Calculated properties

[HSE06] TaNb2O7F [Pmmn]: calculated bandgap = 3.89 eV
[r²SCAN] NiHf15O32 [P1, triclinic]: calculated bandgap = 1.28 eV
[HSE06] BiMg2TaO6 [R3, rhombohedral]: calculated bandgap = 3.64 eV
[HSE06] MgSe [P63/mmc, hexagonal]: calculated bandgap = 2.92 eV [experiment: MgSe (zinc blende, F-43m): band gap 4.05 eV (300 K)]
[r²SCAN+rVV10] Ca4As2O [I-42d]: calculated bandgap = 1.17 eV
[HSE06] NaTl2Ba(BO3)3 [R3]: calculated bandgap = 2.36 eV
[HSEsol] ZnSn3O7 [P-1, triclinic]: calculated bandgap = 3.05 eV
[r²SCANh] Mg2Nb2O7 [C2/m, monoclinic]: calculated bandgap = 4.82 eV
[HSE06] NiAs2O6 [P42/mnm, tetragonal]: calculated bandgap = 2.38 eV
[DD-RSH-CAM] BeAl2O4 [R-3, rhombohedral]: calculated bandgap = 9.14 eV [experiment: BeAl2O4 (chrysoberyl, Pnma): band gap 9.0 eV (single crystal)]
[HSE06] RbGaSe3 [R-3, rhombohedral]: calculated bandgap = 2.56 eV
[HSE06] La3ScO6 [R-3, rhombohedral]: calculated bandgap = 5.63 eV